Simulation summary

compound; case; method; remark; gain in integrated IR intensity per cell, taken as that of one line of matching height [km/mol]
clean 2×1-reconstructed Si(001) surface; gain peak (mostly the symmetric Ge-H stretch of GeH3 bonded to Si) in the infrared difference spectrum (after less before, reacting groups only, field normal to the surface, 20 cm-1 line width) of the step GeH4(g) → GeH3* + H* (at the two atoms of one dimer (bare Si and bare Si)), 2.4 nm² supercell; r2SCAN+rVV10; "not checked against measurements; this method's intensities are noisy on Si and Ge, and weak ones by twofold or more; the product may have lower forms"; 16
(101)-oriented alpha-cristobalite SiO₂ with 4.9 Q3 Si-OH surface sites per nm²; gain peak (mostly the antisymmetric deformation of CH3 bonded to O) in the infrared difference spectrum (after less before, reacting groups only, field normal to the surface, 20 cm-1 line width) of the step O-H* + SiPh(OMe)3 → O-SiPh(OMe)2* + MeOH, 1.6 nm² supercell; r2SCAN+rVV10; "not checked against measurements; the product may have lower forms"; 6.8
β-Si₃N₄(0001) (NH₂: 6.0 nm⁻², NH: 6.0 nm⁻²); gain peak (mostly the antisymmetric C-H stretch of CH3 bonded to C) in the infrared difference spectrum (after less before, reacting groups only, field normal to the surface, 20 cm-1 line width) of the step N-H* + Hf(MeCp)2Me(OMe) → N-Hf(MeCp)2(OMe)* + CH4, 1.5 nm² supercell; r2SCAN+rVV10; "not checked against measurements; the product may have lower forms"; 8.7